With PBE0-D3(BJ)/SMD//B3LYP-D4, we obtain for F⁻-induced Si-Ge bond rupture with NH4⁺ present in the SiH3-GeH3 cluster model of SiGe in aqueous media (3 further explicit waters, etchant at 1 mol/L, its parts already together, associative path) (remark: this method missed its lab check) a Gibbs energy change ΔG for forming the prereaction complex from the separated reactants at 25 °C of 29.3 kJ/mol, a relative Gibbs energy of TS1 (Si-F formation, 25 °C, separated reactants taken as zero) of 67.2 kJ/mol, a ΔG for forming the first intermediate, an adduct, from the separate reactants at 25 °C of 48.9 kJ/mol, a free energy of intermediate 2, with the bond cleaved and a new group on the centre, relative to the isolated reactants at 25 °C of 69.7 kJ/mol, a relative Gibbs energy of IM3 at 25 °C (bond broken, new group bound to the center, separated reactants = 0) of 74.8 kJ/mol and a free energy of the H-transfer transition state TS4 relative to the isolated reactants at 25 °C of 80.2 kJ/mol.

With ωB97M-V/SMD//B3LYP-D4, we obtain for aq. H2SO5 oxidation of Ge(SiH3)(OH)2-SiH3 (Ge-Si bond, SiGe cluster model) (3 further explicit waters, etchant at 1 mol/L, its parts already together, multistep oxidation) (remark: this method missed its lab check) a Gibbs energy change ΔG for forming the prereaction complex from the separated reactants at 25 °C of 2.5 kJ/mol.

Calculations on aqueous-phase Si–N bond cleavage by H2O in the silicon nitride model cluster Si(NH2)3-NH2 (no further explicit waters, etchant at 1 mol/L, associative path) with ωB97M-V/SMD//B3LYP-D4 (remark: this method missed its lab check) yield a Gibbs energy change ΔG for forming the prereaction complex from the separated reactants at 25 °C of 5.2 kJ/mol, a free energy of TS1 (Si–O formation with H transfer) relative to the isolated reactants at 25 °C of 97.3 kJ/mol, a Gibbs free energy change for forming the intermediate adduct from the separated reactants at 25 °C of -0.2 kJ/mol, a ΔG of TS2 vs. separated reactants (Si–N cleavage, 25 °C) of 0.7 kJ/mol and a ΔG(separated reactants → product complex) at 25 °C of -39.6 kJ/mol.

With LC-ωPBE-D3(BJ)/SMD//B3LYP-D4, we obtain for the aqueous cleavage of the W-O bond of WO2(OH)-OWO2OH (a cluster model of WO3) by water (1 further explicit water, in pure water, hydrolysis) (remark: this method missed its lab check; includes the metal's uptake of water; the metal may hold too few waters; forms with a further bridge, which can be much lower, were left out) a Gibbs energy change ΔG for forming the prereaction complex from the separated reactants at 25 °C of -19.2 kJ/mol, a ΔG‡ (W–O cleavage, 25 °C, vs. separated reactants) of 17.7 kJ/mol and a ΔG(separated reactants → product complex) at 25 °C of 11.6 kJ/mol.